Computed values

## ordered MoSe1.25Te0.75 (space group No. 1), iodine-on-tellurium substitution (site 1 of 3), 1 of 6 replaced
r²SCAN+D3(BJ)-ATM results
ΔE_sub: 0.9 eV

## ZnRh3Cr2 (space group No. 123), (110) face, slab thickness = 6.3 Å
HSE results
remark: doubtful: it includes the strain energy of another functional's geometry
E_surf: 1.7 J m⁻²

## GaInPbO4 (space group No. 74)
r²SCAN results
ΔHf: -1.7 eV/atom

## AgCo2S4 (space group No. 141), phosphorus-on-sulfur substitution, 1 of 16 replaced
HSE results
ΔE_sub: 0.8 eV

## HfYSb (space group No. 129)
optB86b-vdW results
remark: doubtful: it includes the strain energy of another functional's geometry
ΔHf: -0.8 eV/atom

## NiCo2Si3, slab model of the (11-20) surface, thickness ≈ 8 Å, indexed as {110} in the underlying cubic cell, Ir substituted for the outermost Co
HSE results
D(E) averaged from about 0.2 eV below to about 0.2 eV above EF: 0.275 states/eV per atom

## Sn2IrRhBa (space group No. 129)
GGA-PBEsol results
ΔHf: -0.5 eV/atom

## Cu2SnS3 (space group Imm2)
r²SCAN results
unit-cell edge length a: 3.877 Å
length of lattice vector b: 11.49 Å
unit cell dimension c: 5.383 Å
D_calc: 4.737 g cm⁻³
average nearest-neighbour interatomic distance: 2.317 Å
min. internuclear distance: 2.291 Å
experiment: Cu2SnS3 (cubic, F-43m): density 4.69 g/cm³ (X-ray density)